| Formula | Theory | Remark | Result |
|---|---|---|---|
| W(110)–ZnF2(100) interface | r2SCAN+rVV10 with HSE06 band edges | the interface didn't stay intact | barrier height Φ_Bn 1.50 eV |
| Cr2AlC(0001) deposited on K2PdCl4(001) | r2SCAN+rVV10 with HSE06 band edges | this method failed a lab check: a barrier's change between two metals on one substrate | barrier height Φ_Bn 2.01 eV; barrier height Φ_Bp 1.04 eV |
| Pca21 Bi2MoO6(110) on I4/mcm KN3(112) | r2SCAN+rVV10 | - | work of separation W_sep 0.53 J m⁻²; smallest cross-interface atomic separation 2.37 Å; interface dipole potential 0.64 eV |
| Mo(110) on Ga2O3(11−20) (corundum structure) | r2SCAN+rVV10 | - | interlayer distance at the interface 1.34 Å |